Sn4S5Se3 (P3m1), -3% biaxial strain in the (0001) plane by LDA => volume 22.0 Å³/atom
tetragonal AgTi$_{2}$ (I4/mmm, tetragonal) by LDA => volume 16.0 Å³/atom
Cd4HgSe2Te3 (Imm2), +1% biaxial strain in the (100) plane by r²SCAN => volume 33.1 Å³/atom
AlB2N3 (Fmm2) by LDA => volume 10.1 Å³/atom